Calculated properties

ZnSe by r2SCAN+rVV10 -> crystal density 5.34 g/cm^3, decomposition energy (negative if stable) -494 meV atom⁻¹, cohesive energy Ec 3.02 eV/atom [experiment: density 5.27 g/cm³ (zincblende), cohesive energy 2.58 eV per atom (heats of formation)]
orthorhombic Sc2Mo3O12 by DFT (r2SCAN) -> crystal density 3.06 g/cm^3, decomposition energy (negative if stable) -67 meV atom⁻¹, cohesive energy Ec 6.14 eV/atom
HfNF (space group Fdd2) by DFT (r2SCAN) -> crystal density 9.56 g/cm^3, decomposition energy (negative if stable) 27 meV atom⁻¹
KTa(BO3)2 (space group R-3) by r2SCAN+rVV10 -> crystal density 4.59 g/cm^3, decomposition energy (negative if stable) 24 meV atom⁻¹, cohesive energy Ec 6.70 eV/atom
Rb3WO4F (space group P6_3mc) by DFT (r2SCAN) -> crystal density 4.62 g/cm^3, decomposition energy (negative if stable) 28 meV atom⁻¹, cohesive energy Ec 4.94 eV/atom
HgHf3Te2 (space group P4/mmm) by r2SCAN+rVV10 -> crystal density 10.62 g/cm^3, cohesive energy Ec 4.87 eV/atom, DOS at the Fermi level 0.304 per eV per atom
Pt2BiSb (space group P-6m2) by DFT (r2SCAN) -> crystal density 13.61 g/cm^3, decomposition energy (negative if stable) 22 meV atom⁻¹, cohesive energy Ec 4.39 eV/atom, DOS at the Fermi level 0.46 per eV per atom
A15 Mo3Si (space group Pm-3n) by DFT (r2SCAN) -> crystal density 9.00 g/cm^3, decomposition energy (negative if stable) -63 meV atom⁻¹, cohesive energy Ec 5.72 eV/atom, DOS at the Fermi level 0.44 per eV per atom [experiment: density 8.97 g/cm³ (cubic, theoretical density)]
Co15Ir8B6 (space group Fm-3m) by DFT (r2SCAN) -> crystal density 12.95 g/cm^3, decomposition energy (negative if stable) 54 meV atom⁻¹, cohesive energy Ec 5.76 eV/atom, DOS at the Fermi level 0.69 per eV per atom
MgPtIn (space group P-62m) by DFT (r2SCAN) -> crystal density 9.69 g/cm^3, decomposition energy (negative if stable) 33 meV atom⁻¹, cohesive energy Ec 3.91 eV/atom, DOS at the Fermi level 0.36 per eV per atom
Zn3(AsO4)2 (space group R-3m) by DFT (r2SCAN) -> crystal density 5.61 g/cm^3, decomposition energy (negative if stable) 55 meV atom⁻¹, cohesive energy Ec 4.00 eV/atom [experiment: Zn3(AsO4)2 (phase not stated): density 4.913 g/cm³ (288 K)]
Ag2IBr (space group R-3m) by r2SCAN+rVV10 -> crystal density 6.81 g/cm^3, decomposition energy (negative if stable) 13 meV atom⁻¹, cohesive energy Ec 2.66 eV/atom
AsPSe3 (space group P2_1/c) by r2SCAN+rVV10 -> crystal density 4.41 g/cm^3, decomposition energy (negative if stable) 2 meV atom⁻¹, cohesive energy Ec 3.04 eV/atom
Sr2Ca9O11 (space group C2/m) by DFT (r2SCAN) -> crystal density 3.73 g/cm^3, decomposition energy (negative if stable) 20 meV atom⁻¹, cohesive energy Ec 5.59 eV/atom
LiYPtSn (space group F-43m) by DFT (PBEsol) -> crystal density 9.26 g/cm^3
Zr8Pt8Au8O (space group Pm), nonmagnetic calculation by DFT (r2SCAN) -> crystal density 14.48 g/cm^3, cohesive energy Ec 5.79 eV/atom, DOS at the Fermi level 0.331 per eV per atom
Pt2Tl2Ga (space group P-3m1) by DFT (r2SCAN) -> crystal density 13.24 g/cm^3, cohesive energy Ec 3.91 eV/atom, DOS at the Fermi level 0.435 per eV per atom
La5Si3N9 (space group Cmce) by DFT (r2SCAN) -> crystal density 6.14 g/cm^3, decomposition energy (negative if stable) -61 meV atom⁻¹, cohesive energy Ec 6.10 eV/atom
HfNiGa2 (space group I4mm) by DFT (r2SCAN) -> crystal density 10.45 g/cm^3, decomposition energy (negative if stable) -15 meV atom⁻¹, cohesive energy Ec 4.75 eV/atom, DOS at the Fermi level 0.34 per eV per atom
NaCa2YO4 (space group I4/mmm) by DFT (r2SCAN) -> crystal density 3.92 g/cm^3, cohesive energy Ec 5.72 eV/atom
LiRuGa2 (space group Fm-3m) by r2SCAN+rVV10 -> crystal density 7.68 g/cm^3, decomposition energy (negative if stable) 51 meV atom⁻¹, cohesive energy Ec 3.95 eV/atom, DOS at the Fermi level 0.38 per eV per atom
KLiIr4B4 (space group P4/mmm) by DFT (PBE) -> crystal density 9.50 g/cm^3, decomposition energy (negative if stable) -11 meV atom⁻¹, cohesive energy Ec 5.98 eV/atom, DOS at the Fermi level 0.13 per eV per atom
TbThAl4 (space group P6/mmm) by DFT (r2SCAN) -> crystal density 6.22 g/cm^3, decomposition energy (negative if stable) 26 meV atom⁻¹, DOS at the Fermi level 0.29 per eV per atom
Li2TiTeO6 (space group R-3) by DFT (r2SCAN) -> crystal density 4.42 g/cm^3, cohesive energy Ec 4.88 eV/atom
CaAu2 (space group I4/mmm) by r2SCAN+rVV10 -> crystal density 11.50 g/cm^3, cohesive energy Ec 3.96 eV/atom, DOS at the Fermi level 0.346 per eV per atom
delafossite YCuO2 (space group R-3m) by DFT (r2SCAN) -> crystal density 5.00 g/cm^3, decomposition energy (negative if stable) 19 meV atom⁻¹, cohesive energy Ec 6.00 eV/atom
K2PtAs2 (space group Cmcm) by DFT (r2SCAN) -> crystal density 4.99 g/cm^3, decomposition energy (negative if stable) 6 meV atom⁻¹, cohesive energy Ec 3.25 eV/atom
TlI (space group Fm-3m) by DFT (r2SCAN) -> crystal density 6.28 g/cm^3, decomposition energy (negative if stable) -161 meV atom⁻¹, cohesive energy Ec 2.43 eV/atom [experiment: TlI (Cmcm): density 7.1 g/cm³ (298 K), cohesive energy 425 kJ/mol, or 2.2 eV per atom (heats of formation)]
CaSO4 (space group I-4) by DFT (r2SCAN) -> crystal density 1.54 g/cm^3, cohesive energy Ec 4.95 eV/atom [experiment: CaSO4 (CaSO4 II (anhydrite), Cmcm): density 2.96 g/cm³; CaSO4 (Cmcm): cohesive energy 2887.8 kJ/mol, or 4.9883 eV per atom (298 K, enthalpy of atomisation at 298.15 K)]
HfOsP (space group P-62m) by DFT (r2SCAN) -> crystal density 14.72 g/cm^3, decomposition energy (negative if stable) 15 meV atom⁻¹, cohesive energy Ec 6.91 eV/atom, DOS at the Fermi level 0.62 per eV per atom
K2Sn2O3 (space group I2_13) by r2SCAN+rVV10 -> crystal density 4.26 g/cm^3, decomposition energy (negative if stable) -50 meV atom⁻¹, cohesive energy Ec 4.11 eV/atom [experiment: K2Sn2O3 (rhombohedral, R-3m): density 3.98 g/cm³]
ZnSbO2Br (space group Cmcm) by r2SCAN+D4 -> crystal density 4.43 g/cm^3